First-principles data

In experiments on unstrained CuCl (F-43m), the band gap is 3.3 eV (at the zone centre). At the LDA level, wurtzite CuCl (P63mc) (-1.5% biaxial strain in the (0001) plane) shows a theoretical energy gap of 1.06 eV.
According to HSE06, SrMgBr4 (P4/mmm) has a theoretical energy gap of 2.97 eV.